| crystal | space group | case | functional | frequency of the lowest Γ-point optical mode (negative values denote imaginary frequencies) [cm⁻¹] | ε_∞ (isotropic average) | isotropically averaged refractive index n(λ → ∞) |
|---|---|---|---|---|---|---|
| Mg2SO | Cmmm | +5.4% shear strain between [010] and [100] | DFT (r2SCAN) | 65.24 | 3.431 | 1.852 |